{"compound": "clean TiN(100)", "system": "reaction GaMe3 → C3H8Ga* + H* (by C-H scission, on the surface's metal atoms; GaMe3 = trimethylgallium) at a full inhibitor layer of aniline (bound by aniline → C6H6N* + ½ H2; 4.5 per nm²), 1.78 nm² surface unit cell, gas-phase pressure of 10 Pa", "method": "transition-state theory on r²SCAN+rVV10", "remark": "not checked against measurements; from a constrained structure, not a true saddle; with estimated vibrations", "Arrhenius parameter E_a for the rate constant from the adsorbed state at 250 °C [eV]": 1.78, "lg(A/s⁻¹) for the forward reaction of the adsorbed reactant, T = 250 °C": 10.0, "base-10 logarithm of the unimolecular rate constant from the adsorbed state in s⁻¹ at 250 °C": -7.1, "log10 of the reaction probability at 250 °C": -19.6}
{"compound": "clean (110) surface of tungsten", "system": "reaction MoCl5 → MoCl4* + Cl* at a full inhibitor layer of phenylphosphonic acid (bound by PhPO3H2 → PC6H6O3* + ½ H2; 2.0 per nm²), less one molecule per cell,, 1.48 nm² surface unit cell, gas-phase pressure of 10 Pa", "method": "transition-state theory on optB88-vdW//r²SCAN+rVV10", "remark": "not checked against measurements; from a constrained structure, not a true saddle; with estimated vibrations", "Arrhenius parameter E_a for the rate constant from the adsorbed state at 400 °C [eV]": 0.13, "base-10 logarithm of the unimolecular rate constant from the adsorbed state in s⁻¹ at 400 °C": 12.2, "log10 of the one-way (forward) rate per site in s⁻¹ at 400 °C, with no reverse reaction": 4.1}